According to GGA-PBE, TaWRu2 [Pmmm] has a density of states within about 0.2 eV of the Fermi energy of 1.096 states/eV per atom and an average vF of 4.127 10⁵ m/s.

According to r²SCAN+rVV10, Au4In3Sn [Pmm2] (-1.2% uniaxial strain along [001]) has a cell volume per atom of 20.9 Å³/atom.